Calculated properties

hafnium(IV) oxide in Pca21, Al-Ta pair (Al_Hf–Ta_Hf), charge +1, spin 1/2, about C1 symmetry, nucleus: O with 3 Hf at 2.02 to 2.22 Å, 2.68 Å from the atom with the most spin | r2SCAN on HSE06 geometries (remark: the electron may be partly the host's own) | quadrupole coupling eQVzz/h of ¹⁷O: 1.78 MHz | net spin on the atom (in its Voronoi cell): 0.066 electrons